First-principles data

Calculations on AlB2-type HoB<sub>2</sub> with r²SCAN yield a modulus of rigidity (G) of 165 GPa, an E of 376 GPa, a Poisson coefficient of 0.14, a crystallographic density D<sub>x</sub> of 8.69 g/cc, an inverse volume compressibility of 175 GPa and an elastic anisotropy index Aᵁ of 0.03. As measured, it has a density of 8.72 g/cm³ (hexagonal).
With r²SCAN, we obtain for Tl<sub>2</sub>Pd<sub>3</sub>(P<sub>2</sub>O<sub>7</sub>)<sub>2</sub> (space group Imma, orthorhombic) a ⟨V<sub>Bader</sub>⟩(Tl) of 30.7 Å³, a ⟨V<sub>Bader</sub>⟩(Pd) of 18.9 Å³, a ⟨V<sub>Bader</sub>⟩(P) of 2.9 Å³ and a ⟨V<sub>Bader</sub>⟩(O) of 15.8 Å³.
With r²SCAN, we obtain for V<sub>4</sub>Ru<sub>5</sub>Ge (space group P4/mmm, tetragonal) a C<sub>abs</sub>/V of a small sphere in water (400–700 nm) of 7.2 μm²/μm³ and a C<sub>abs</sub>/V of a small sphere in water (700–1350 nm) of 3.9 μm²/μm³.
With r²SCAN, we obtain for Ni7Sn2GeAs2 (space group I4/mmm) a 3d orbital population per Ni atom (occupied states) of 8.9, an occupied Ni 3d band center relative to the Fermi level of -2.15 eV, a 5s orbital population per Sn atom (occupied states) of 1.6, an occupied Sn 5s band center relative to the Fermi level of -7.22 eV, a 5p orbital population per Sn atom (occupied states) of 2.6 and an occupied Sn 5p band center relative to the Fermi level of -3.36 eV.
Calculations on TlBS<sub>3</sub> (space group P2<sub>1</sub>/c, monoclinic) with r²SCAN shifted to the HSE06 gap yield an absorption threshold for vertical transitions at α = 1 μm⁻¹ of 2.98 eV, a computed offset of the absorption onset above the band gap of 0.40 eV, an absorption threshold for vertical transitions at α = 10 μm⁻¹ of 3.27 eV, an optical absorption coefficient for vertical transitions at a wavelength of 589 nm of 0.00 per μm and an ideal solar cell efficiency for a 0.5 μm thick absorber with direct absorption only of 4.5 %.
With r²SCAN, we obtain for Ca<sub>2</sub>PdSi<sub>3</sub> (space group P6/mmm, hexagonal) a 4d orbital population per Pd atom (occupied states) of 9.5, an occupied Pd 4d band center relative to the Fermi level of -3.41 eV, a 3p orbital population per Si atom (occupied states) of 3.3 and an occupied Si 3p band center relative to the Fermi level of -2.91 eV.
Calculations on LiAg2ZnCl6 (space group P1) with r²SCAN yield an energy width ΔE of the hyperbolic window of 0.35 eV and a ⟨ε<sub>2</sub>^inter⟩ (800–2500 nm) of 1.4.
Calculations on Pd<sub>2</sub>Pt<sub>2</sub>Cu (space group Immm, orthorhombic) with r²SCAN yield an interband contribution to ε<sub>2</sub> at 3 eV of 11 and an interband contribution to ε<sub>2</sub> at 5 eV of 4.6.
With r²SCAN, we obtain for Na<sub>2</sub>CeWN<sub>4</sub> (space group Pmn2<sub>1</sub>, orthorhombic) a 2p orbital population per N atom (occupied states) of 4.1 and an occupied N 2p band center relative to the valence band maximum of -2.09 eV.
With r²SCAN+rVV10 shifted to the HSE06 gap, we obtain for Sr3PbSe4 (space group Pmmm) a long-wavelength limit of the optical refractive index n<sub>∞</sub> of 2.53, an ion-clamped dielectric constant of 6.42, an optical constant n at 589 nm of 2.83, a birefringence in the long-wavelength limit of 0.189, a birefringence Δn at 589 nm of 0.479 and an absorption threshold for vertical transitions at α = 1 μm⁻¹ of 2.62 eV.
With r²SCAN, we obtain for Mn<sub>2</sub>CoAl<sub>3</sub> (space group P4/mmm, tetragonal) a reflectivity at 450 nm of 46 %, a reflectivity at 550 nm of 48 %, a reflectivity at 633 nm of 52 % and a reflectivity at 650 nm of 52 %.
With r²SCAN, we obtain for FeSnOS (space group P4/nmm, tetragonal) a mean atomic volume of 17.5 Å³ per atom.
Calculations on C8H10O8P2U (space group P21/c) with r²SCAN+rVV10 shifted to the HSE06 gap yield a refractive index n for 589 nm light polarised at 34° to the c axis of 1.65, a n (E ∥ b, λ = 589 nm) of 1.82 and a 589 nm refractive index along an indicatrix axis inclined at 39° to a of 1.83.
Calculations on C<sub>10</sub>H<sub>10</sub>HgI<sub>2</sub>N<sub>4</sub> (space group P-1, triclinic) with r²SCAN+SOC yield a valence-band spin splitting of 0.00 meV, a spin-splitting coefficient α<sub>VB</sub> of 0.00 eV Å, a spin splitting of the conduction band of 0.00 meV and a spin-splitting parameter α of the conduction band of 0.00 eV Å.
Calculations on Au<sub>2</sub>NiAl (space group P4/mmm, tetragonal) with r²SCAN yield an unscreened intraband plasma energy of 5.70 eV, a minimum unscreened plasma energy over polarizations of 3.99 eV, a lowest plasmon energy of 14.76 eV, a solar-weighted absorptance of an optically thick sample of 38 %, a luminous transmittance of a 10 nm thick film of 17 % and an energy width ΔE of the hyperbolic window of 0.00 eV.
Calculations on Zr<sub>6</sub>CoPd<sub>2</sub> (space group P-62m, hexagonal) with r²SCAN yield a density of states at the Fermi level of 0.79 per eV per atom.
With r²SCAN+rVV10, we obtain for C<sub>16</sub>H<sub>12</sub>Cl<sub>4</sub>N<sub>2</sub> (space group P2<sub>1</sub>/c, monoclinic) a ⟨V<sub>Bader</sub>⟩(C) of 9.7 Å³, a ⟨V<sub>Bader</sub>⟩(H) of 6.5 Å³, a ⟨V<sub>Bader</sub>⟩(N) of 14.8 Å³ and a ⟨V<sub>Bader</sub>⟩(Cl) of 30.1 Å³.
With r²SCAN, we obtain for Rh4Ga3Si (space group I4/mmm) a density of states at the Fermi level of 0.30 per eV per atom.
With r²SCAN, we obtain for KYbP2O7 (space group P21/c) an elastic tensor component C<sub>11</sub> of 48.7 GPa, an elastic tensor component C<sub>12</sub> of 21.6 GPa, an elastic tensor component C<sub>13</sub> of 18.1 GPa, an elastic tensor component C<sub>22</sub> of 95.1 GPa, an elastic tensor component C<sub>23</sub> of 15.0 GPa and an elastic tensor component C<sub>33</sub> of 102 GPa.
Calculations on MgMnSiO<sub>5</sub> (space group P-1, triclinic) with r²SCAN+U yield an effective mass of holes in a direction inclined at 9° to [11−1] of 3.1 m_0, a m* of holes at 19° from the normal to (100) of 14 m_0 and a hole effective mass at 28° from the b axis of 19 m_0.
With r²SCAN+U, we obtain for Na<sub>3</sub>PuI<sub>6</sub> (space group C2, monoclinic) an on-site magnetic moment m_Pu of 4.93 μ_B.
With r²SCAN+rVV10, we obtain for La<sub>2</sub>InBi (space group Cmcm, orthorhombic) an interband contribution to ε<sub>2</sub> at 0.5 eV of 13, an interband contribution to ε<sub>2</sub> at 0.75 eV of 15, an interband contribution to ε<sub>2</sub> at 1 eV of 14, an interband contribution to ε<sub>2</sub> at 1.25 eV of 13, an interband contribution to ε<sub>2</sub> at 1.5 eV of 14 and an interband contribution to ε<sub>2</sub> at 2 eV of 14.
With r²SCAN+rVV10, we obtain for K<sub>2</sub>Au<sub>2</sub>P<sub>2</sub>Se<sub>6</sub> (space group C2/m, monoclinic) a hole effective mass along the b axis of 0.50 m_0, an effective mass of holes in a direction inclined at 4° to [10−1] of 1.4 m_0 and an effective hole mass along a direction tilted 21° from the normal to the a–b plane of 2.2 m_0.
With r²SCAN, we obtain for HfAgAu<sub>2</sub> (space group Pmmn, orthorhombic) a computed band-gap energy (incl. SOC) of 0.00 eV.
With r²SCAN+U, we obtain for Sr<sub>2</sub>NiPaO<sub>6</sub> (space group C2/m, monoclinic) a Ni–O nearest-neighbor distance of 1.90 angstrom, a Pa–O nearest-neighbor distance of 2.10 angstrom and a Sr–O nearest-neighbor distance of 2.53 angstrom.
With r²SCAN, we obtain for CeTh<sub>5</sub>S<sub>6</sub> (space group C2/m, monoclinic) a saturation magnetisation μ_0M_s of 0.038 T and a Fermi-level spin polarization of 10 %.
With r²SCAN+U, we obtain for Ni<sub>4</sub>(PO<sub>4</sub>)<sub>3</sub> (space group I-42d, tetragonal) a bare plasma frequency ω<sub>pl</sub> of 0.54 eV, a root-mean-square Fermi velocity of 0.52 ×10⁵ m/s, a resistivity–mean free path product (ρλ) of 97.3 ×10⁻¹⁶ Ω m², a min. plasma freq. of 0.49 eV, a Drude plasma energy (maximum over directions) of 0.56 eV and a ρλ along the most favorable axis of 92.1 ×10⁻¹⁶ Ω m².
Calculations on LaPt2Cu (space group R-3m) with r²SCAN yield a 3d orbital population per Cu atom (occupied states) of 9.7 and an occupied Cu 3d band center relative to the Fermi level of -2.51 eV.
With r²SCAN+U, we obtain for ZnVP<sub>2</sub>O<sub>7</sub> (space group P-1, triclinic) a mean atomic volume of 11.2 Å³ per atom.
Calculations on V6C3N (space group R3) with r²SCAN yield an ε<sub>1</sub> at 633 nm of -1.9 and an ε″(633 nm) of 25.
Calculations on Y<sub>3</sub>In<sub>3</sub>TiS<sub>8</sub> (space group R-3m, rhombohedral) with r²SCAN+rVV10 yield a C<sub>abs</sub>/V of a small sphere in water (400–700 nm) of 6.1 μm²/μm³ and a C<sub>abs</sub>/V of a small sphere in water (700–1350 nm) of 3.9 μm²/μm³.
Calculations on YRu<sub>3</sub>Si<sub>2</sub> (space group P6/mmm, hexagonal) with r²SCAN yield an interband contribution to ε<sub>2</sub> at 0.5 eV of 59, an interband contribution to ε<sub>2</sub> at 0.75 eV of 47, an interband contribution to ε<sub>2</sub> at 1 eV of 43, an interband contribution to ε<sub>2</sub> at 1.25 eV of 28, an interband contribution to ε<sub>2</sub> at 1.5 eV of 18 and an interband contribution to ε<sub>2</sub> at 2 eV of 9.4.